Compound & Space group & System & Method & Remark & Result \\
\hline
Zn$_{2}$AuBaSi(100) surface & #107 & film thickness 8.8 Å & HSE & - & DOS within ~0.2 eV of E$_{F}$ 0.386 states/eV per atom \\
AlNb$_{5}$(010) surface & #65 & film thickness 6.8 Å & GGA-PBEsol & - & DOS within ~0.2 eV of E$_{F}$ 1.510 states/eV per atom \\
BiSnAuNi & #156 & - & HISS & - & DOS within ~0.2 eV of E$_{F}$ 0.336 states/eV per atom; Fermi-surface average of v$_{F}$ 10.33 10⁵ m/s \\
ZnAg$_{4}$Ca$_{5}$ & - & thin (101)-oriented layer, film thickness ~7 Å, {510}-oriented with respect to the parent cubic axes, Cu in place of the outermost Ag & HSE & - & DOS within ~0.2 eV of E$_{F}$ 0.449 states/eV per atom \\
Pb2CGe & R3m & - & GGA-PBEsol & - & DOS within ~0.2 eV of E$_{F}$ 0.262 states/eV per atom; Fermi-surface average of v$_{F}$ 5.629 10⁵ m/s \\
ZnAg$_{2}$F$_{5}$(010) surface & #63 & film thickness 10.8 Å & HISS & - & DOS within ~0.2 eV of E$_{F}$ 0.337 states/eV per atom \\
SrNi2Si & Pmmn & - & LDA & - & DOS within ~0.2 eV of E$_{F}$ 0.405 states/eV per atom \\
PtNb$_{2}$(101) surface & #140 & film thickness 6.0 Å & r²SCAN & - & DOS within ~0.2 eV of E$_{F}$ 1.074 states/eV per atom \\
Fe2Co3Ni4 & C2/m & (001) surface, 10.5 Å film & r²SCAN & - & DOS within ~0.2 eV of E$_{F}$ 0.692 states/eV per atom; spin polarisation of the electronic states near the Fermi level -68.27 %; largest local magnetic moment (spin contribution) 3.220 μB \\
Mo$_{4}$W$_{2}$Nb & #69 & - & r²SCAN+SOC & - & DOS within ~0.2 eV of E$_{F}$ 0.434 states/eV per atom \\
BaPt$_{2}$GeBi & #11 & - & r²SCAN+SOC & - & DOS within ~0.2 eV of E$_{F}$ 0.331 states/eV per atom \\
SrCuGe & P63/mmc & - & LDA & - & DOS within ~0.2 eV of E$_{F}$ 0.803 states/eV per atom \\
ZnPt$_{2}$Sc(110) surface & #123 & film thickness 9.3 Å & vdW-DF & - & DOS within ~0.2 eV of E$_{F}$ 0.396 states/eV per atom \\
Sn$_{2}$Rh$_{2}$Sr(100) surface & #139 & film thickness 4.4 Å & HSE & doubtful & DOS within ~0.2 eV of E$_{F}$ 0.540 states/eV per atom \\
IrY$_{2}$Ge & - & thin (010)-oriented layer, with a thickness of about 8 Å, orientation given in the ordered crystal's own axes & MVS & - & DOS within ~0.2 eV of E$_{F}$ 0.574 states/eV per atom \\
Al$_{4}$NiPtIr$_{2}$ & #99 & - & GGA-PBEsol & - & DOS within ~0.2 eV of E$_{F}$ 0.265 states/eV per atom; polycrystalline shear modulus in the Voigt-Reuss-Hill approximation 85.54 GPa; Hill-averaged Young's modulus 226.6 GPa; elastic stiffness constant C$_{11}$ 324.1 GPa; elastic stiffness constant C$_{12}$ 146.0 GPa; elastic stiffness constant C$_{13}$ 188.7 GPa \\
NbS2 & R3m & sheet, 1 layer & GGA-PBEsol & - & DOS within ~0.2 eV of E$_{F}$ 0.638 states/eV per atom \\
Sc6Au5Ga & Cmmm & (010) surface, 7.1 Å film & r²SCAN+SOC & doubtful & DOS within ~0.2 eV of E$_{F}$ 0.776 states/eV per atom \\
güggenite (Cu$_{2}$MgO$_{3}$) & - & (010)-oriented surface, film thickness 18.7 Å & LDA+U & - & DOS within ~0.2 eV of E$_{F}$ 0.435 states/eV per atom \\
Al$_{3}$FeZr$_{3}$Si$_{2}$(10$\bar{1}$0) surface & #189 & film thickness 11.4 Å & HSE & - & DOS within ~0.2 eV of E$_{F}$ 0.222 states/eV per atom \\
HfNi$_{2}$Ge$_{2}$ & #139 & - & WC & - & DOS within ~0.2 eV of E$_{F}$ 0.569 states/eV per atom \\
In$_{5}$N$_{4}$P & #160 & - & OFR2 & - & DOS within ~0.2 eV of E$_{F}$ 0.064 states/eV per atom \\
Fe$_{4}$Mo(001) surface & #139 & film thickness 14.5 Å & WC & - & DOS within ~0.2 eV of E$_{F}$ 1.011 states/eV per atom; spin polarisation of the electronic states near the Fermi level -16.97 %; largest local magnetic moment (spin contribution) 3.160 μB \\
In2Te & C2/m & (001) surface, 12.4 Å film & GGA-PBEsol & - & DOS within ~0.2 eV of E$_{F}$ 0.254 states/eV per atom \\
Y2Pt6Si & R-3m & (0001) surface, 11.5 Å film & HSE & - & DOS within ~0.2 eV of E$_{F}$ 0.320 states/eV per atom \\
TaSe2 & Cmce & sheet, 3 layers & HSEsol+SOC & - & DOS within ~0.2 eV of E$_{F}$ 0.507 states/eV per atom \\
Pt$_{2}$Rh$_{5}$(100) surface & #139 & film thickness 4.0 Å & GGA-PBEsol & - & DOS within ~0.2 eV of E$_{F}$ 2.399 states/eV per atom \\
Fe6Co & I4/mmm & (110) surface, 4.0 Å film & GGA-PBEsol & - & DOS within ~0.2 eV of E$_{F}$ 1.140 states/eV per atom; spin polarisation of the electronic states near the Fermi level -47.95 %; largest local magnetic moment (spin contribution) 2.681 μB \\
Ag$_{8}$AuPt$_{2}$(001) surface & #12 & film thickness 6.1 Å & HSEsol & - & DOS within ~0.2 eV of E$_{F}$ 0.242 states/eV per atom \\
Co2PtPd & P4/nmm & (100) surface, 8.0 Å film & r²SCAN & - & DOS within ~0.2 eV of E$_{F}$ 0.913 states/eV per atom; spin polarisation of the electronic states near the Fermi level -63.71 %; largest local magnetic moment (spin contribution) 2.206 μB \\
ZnRh$_{3}$Nb$_{2}$(110) surface & #123 & film thickness 6.1 Å & HSE & - & DOS within ~0.2 eV of E$_{F}$ 0.595 states/eV per atom \\
FeCoNi3 & Cmcm & (001) surface, 6.9 Å film & BEEF-vdW & - & DOS within ~0.2 eV of E$_{F}$ 1.049 states/eV per atom; spin polarisation of the electronic states near the Fermi level -68.08 %; largest local magnetic moment (spin contribution) 2.985 μB \\